DFT results

- Ba2Al7Si in P-4m2, (100) surface, ending in BaAl3Si over BaAl4 and, on the other side, ending in BaAl4 over BaAl3Si: r²SCAN surface energy averaged over both terminations 0.77 J/m^2, directionally averaged mean tensile surface stress f 0.9 N/m